DFT results

V6Mo5Ge (Immm) by DFT-r2SCAN => reflectance (λ = 450 nm) 58 %, reflectance (λ = 550 nm) 58 %, reflectance (λ = 633 nm) 62 %, reflectance (λ = 650 nm) 62 %